formula  space group  case  method  remark  result
Rh4Co  R-3m  (10-11) surface, 6.9 Å film  BEEF-vdW  -  magnetic moment 0.47 μB/atom
AuAg$_{4}$Al  Cmmm  (100)-oriented surface, thickness t = 7.8 Å  DFT-PBEsol  -  calculated band gap 0.00 eV
Cu$_{2}$SnGeO$_{6}$  Pmm2  -  MACE-MPA-0 (machine-learned potential)  doubtful: it includes the strain energy of another functional's geometry  E$_{form}$ -1.21 eV/atom
silver(II) hexafluoroantimonate  P$\bar{1}$  -  r2SCAN+D4  -  density of states within about 0.4 eV of the Fermi energy 0.209 states/eV per atom
K$_{5}$AuI$_{4}$  I4/mmm  (110)-oriented surface, thickness t = 13.9 Å  HSEsol  -  E$_{vac}$ − E$_{VBM}$ 5.56 eV
Fe$_{2}$MnGeN  I4/mcm  (100)-oriented surface, thickness t = 5.1 Å  DFT-PBEsol  not the ground state  spin polarization ratio near the Fermi energy -47.98 %
Ni3Sn2Sb  Cmcm  (100) surface, 11.8 Å film  DFT-HSE06  -  calculated band gap 0.00 eV
Zr$_{2}$FeSi$_{2}$  C2/m  -  DFT-HSE06  -  calculated band gap 0.00 eV